LaSe<sub>2</sub> in Pma2, orthorhombic, Se-site S (site 4 of 4), 1 in 16 by r2SCAN meta-GGA -> lattice constant a 8.493 Å, lattice constant b 4.274 Å, lattice constant c 8.635 Å, mean distance from the doped site to its 2 nearest neighbours 2.703 Å, change in volume per atom -0.655 %
C40 TiSi2 in P6222, Ta substituting for Ti, 16.7% Ta by r2SCAN meta-GGA -> lattice constant a 4.721 Å, lattice constant c 6.557 Å, mean distance from the doped site to its 10 nearest neighbours 2.683 Å, change in volume per atom 0.515 %
Cu2ZnGeTe4 in I-42m, Ta substituting for Cu, 1 in 8 by r2SCAN meta-GGA -> lattice constant a 6.083 Å, lattice constant c 12.14 Å, mean distance from the doped site to its 4 nearest neighbours 2.649 Å, change in volume per atom 3.151 %
Sn<sub>3</sub>Si<sub>5</sub>C<sub>6</sub>Ge<sub>2</sub> in P1, triclinic by DFT (PBEsol) -> lattice constant a 3.347 Å, lattice constant b 6.068 Å, lattice constant c 11.90 Å